{"compound": "Si(111) with a monolayer of H (one on each outermost Si atom)", "system": "etch step (*Si)3Si(OCH3) + H2O(g) → (*Si)2Si(OCH3)(OH) + *SiH (H2O breaking the Si-Si back bond), 1.15 nm² surface cell", "method": "r2SCAN+rVV10", "Si-O distance at the transition state (a bond that the reaction forms) [Å]": 1.82, "Si-H distance at the transition state (a bond that the reaction forms) [Å]": 1.82, "oxygen–hydrogen separation in the transition state for the bond that breaks [Å]": 1.13, "TS bond distance of the Si–Si bond cleaved in the reaction [Å]": 3.11, "lower-bound value of the transition structure's imaginary frequency [cm⁻¹]": 647}